Crystal & Space group & Theory & Remark & Formation energy [eV per atom] \\
\hline
In$_8$As$_2$PSb$_5$ & Cm, #8 & N12 & - & -0.06 \\
ScPt$_2$Si & Cmcm, #63 & r2SCAN & - & -1.22 \\
Pt$_4$NiCo$_5$ & Cmmm, #65 & r2SCAN & - & -0.13 \\
Co3PtNi2 & C2/m & r2SCAN+rVV10 & doubtful: it includes the strain energy of another functional's geometry & -0.02 \\
FeCoNi3 & I4mm & TM & doubtful: it includes the strain energy of another functional's geometry & -0.01 \\
MgSc$_3$In$_2$ & P-3m1, #164 & PET-OMAD-S (machine-learned potential) & - & -0.39 \\
Pd4SeS7 & R3 & MACE-MPA-0 (machine-learned potential) & - & -0.20 \\
Pb$_8$Cd$_2$Te$_3$SSe$_6$ & Pm, #6 & PET-OMat-S (machine-learned potential) & - & -0.49 \\
LaYNiCu & Amm2 & PET-OMat-S (machine-learned potential) & - & -0.30 \\
In$_4$PAsSb$_2$ & Amm2, #38 & PET-OMat-S (machine-learned potential) & - & -0.14 \\
Ta$_{12}$Sn$_3$Au & Fm-3, #202 & r2SCAN & - & -0.05 \\
Mg$_5$La$_4$Y & P4/mmm, #123 & vdW-DF2 & doubtful: it includes the strain energy of another functional's geometry & -0.12 \\
Fe$_{13}$Ge$_3$ & Pm-3m, #221 & PBEsol & - & -0.12 \\
In$_6$As$_5$Sb & P-4m2, #115 & r2SCAN+D3(BJ) & - & -0.33 \\
KSrBr3 & R-3 & r2SCAN+D4 & doubtful: it includes the strain energy of another functional's geometry & -2.39 \\
SrCa2Cu9 & C2/m & r2SCAN+D3(BJ) & - & -0.05 \\